LAK on r2SCAN geometries predicts that an O atom (bonded to 1 In and 2 Ga at 1.82 to 2.18 Å) in amorphous InGaZnO4 (defect-free, quenched sample 6) (remark: such values missed their lab check; a learned potential made the glass) has a ¹⁷O quadrupolar coupling constant C_Q of 4.64 MHz.